DFT results

1. RbMg4Sb3 (space group P4/mmm), +1% uniaxial strain along [001]: AM05 conduction-band effective mass 0.38 m_0
2. TaPd2Cu (space group Fmmm), on the lattice of VPd2Cu: DFT (PBEsol) (remark: doubtful: it relaxed to a cell whose proportions differ from the given one's by over 8%) average DOS within approximately ±0.4 eV of the Fermi level 0.501 states/eV per atom
3. Ag3LaGa2O6 (space group C2/m), +2% uniaxial strain along [100]: DFT (PBEsol) V/N 13.9 Å³/atom
4. Mg2Ru2O7 (space group Fd-3m): r2SCAN meta-GGA average DOS within approximately ±0.4 eV of the Fermi level 0.643 states/eV per atom
5. Zr3Ge2SiN8 (space group R3m): SevenNet-0 (machine-learned potential) V/N 11.8 Å³/atom
6. C10H10Br2N2 (space group P-1), at 4 GPa: DFT-LDA computed min. direct gap 0.806 eV
7. As2S2Se (space group R-3m): SOGGA hole effective mass (harmonic mean over directions) 0.563 m_0
8. Hf2TiVO8 (space group Pmmm): DFT (PBEsol) V/N 11.2 Å³/atom
9. Ti4AgAl5 (space group P4/mmm), +2.4% uniaxial strain along [001]: r2SCAN meta-GGA reflectivity at 589 nm 51.27 %, index of refraction at 589 nm 3.100, Im(ñ) at 589 nm 2.939, index of refraction at 193 nm 1.417, Im(ñ) at 193 nm 2.618
10. NaS (space group Cmce): GLLB-SC conduction-band effective mass 0.82 m_0
11. ordered Ta0.5Nb0.5Al3 (space group Amm2): vdW-DF3-opt2 (remark: doubtful: it includes the strain energy of another functional's geometry) formation energy per atom -0.36 eV atom⁻¹
12. RuPd3Co2Si3 (space group Amm2): PET-OMat-S (machine-learned potential) bulk modulus K 190 GPa
13. In3Ga3N3PAs2 (space group P1), at 1.5 GPa: r2SCAN meta-GGA d_max from N to its first coordination shell 2.382 Å, volume change -1.613 %
14. Ag2HfS2Se (space group C2/m): HSE06 hybrid DFT computed min. direct gap 2.139 eV
15. CaMnAlIn2 (space group P4/mmm), on the lattice of BaMnAlIn2: HSE06 hybrid DFT spin polarization near the Fermi level 11.91 %
16. MoWB (space group P4/mbm): HSE06 hybrid DFT bulk modulus K 340 GPa
17. PbSi6C3Ge4 (space group R3m): SOGGA (remark: doubtful: it includes the strain energy of another functional's geometry) formation energy per atom 0.42 eV atom⁻¹
18. Mo3Ru2Ni (space group P-6m2): WC computed band-gap energy 0.00 eV
19. Na2H4ScO4Cl (space group P4/nmm), on the lattice of Na2H4AlO4Cl: DD-r2SCANH computed band-gap energy 8.71 eV
20. BeTiIrAl (space group F-43m): DFT-LDA (remark: without LO-TO splitting) highest phonon wavenumber at q = 0 (without LO–TO splitting) 406 cm⁻¹
21. CsMnOsO6 (space group P-31m): WC average DOS within approximately ±0.4 eV of the Fermi level 0.406 states/eV per atom, spin polarization near the Fermi level 22.84 %, largest atomic spin magnetic moment 1.791 Bohr magnetons
22. W2B3 (space group Cmcm): RPA@PBEsol (remark: doubtful: it includes the strain energy of another functional's geometry) formation energy per atom -0.19 eV atom⁻¹
23. CuAuSn (space group I4/mmm): DFT-LDA V/N 17.3 Å³/atom
24. VHf2SeS5 (space group Cm), at 1 GPa: r2SCAN+rVV10 V/N 20.8 Å³/atom
25. Ca4MgCdP2As2 (space group Cm), +1% biaxial strain in the (001) plane, other dimensions held: r2SCAN meta-GGA hole effective mass (harmonic mean over directions) 1.179 m_0, energy relative to the unstrained structure 1.884 meV/atom, average of the two in-plane principal stresses (tension taken as positive) 1.316 GPa
26. SrHfS3 (space group Cmcm): r2SCAN meta-GGA V/N 23.5 Å³/atom
27. HfTa3V4 (space group P4/mmm): TPSS average DOS within approximately ±0.2 eV of the Fermi level 1.819 states/eV per atom
28. GeSi5 (space group P2/c), +2% biaxial strain in the (001) plane: BEEF-vdW V/N 21.4 Å³/atom
29. Pb4CdS5 (space group Immm): DFT (PBEsol) hole effective mass (harmonic mean over directions) 0.359 m_0
30. C5H5NO (space group P41212), at 2 GPa: rVV10 computed band-gap energy 2.99 eV
31. Ga2TeS (space group P4/mmm), on the lattice of Al2TeS: PET-OMat-S (machine-learned potential) (remark: without LO-TO splitting) highest phonon wavenumber at q = 0 (without LO–TO splitting) 184 cm⁻¹
32. W2RuCo2Si4 (space group P3m1): DFT (PBEsol) computed min. direct gap 0.793 eV